Computed values

CoFeY in Imma
functional: r2SCAN
ΔH_f: -0.1 eV per atom

tetragonal ErOCl
functional: PBEsol
ΔH_f: -2.9 eV per atom
measured: ErOCl (phase not stated): formation enthalpy = -991 kJ/mol (298 K)

HfSbTe4 in C2/m
functional: r2SCAN+D3(BJ)
ΔH_f: -0.5 eV per atom

Cu2Ge in P4/nmm
functional: SevenNet-l3i5 (machine-learned potential)
ΔH_f: 0.0 eV per atom

CoCr2Ge in P4/mmm
functional: rVV10
ΔH_f: 0.1 eV per atom

CoRuMo in P63/mmc
functional: r2SCAN-L
ΔH_f: 0.0 eV per atom

Sn2FeCa in Cmcm
functional: PBEsol
ΔH_f: -0.2 eV per atom

Co5MoNb6 in Immm
functional: r2SCAN
ΔH_f: -0.1 eV per atom

PtIrRu4W2 in C2, C2-ordered
functional: SG4
remark: doubtful: it includes the strain energy of another functional's geometry
ΔH_f: -0.3 eV per atom

Zn2Cd5Se7 in R3m
functional: optPBE-vdW
remark: doubtful: it includes the strain energy of another functional's geometry
ΔH_f: -0.6 eV per atom

Cu5S in C2/m
functional: r2SCAN
ΔH_f: 0.1 eV per atom

Mg3Hg3Se5Te in P3m1
functional: SG4
ΔH_f: -0.6 eV per atom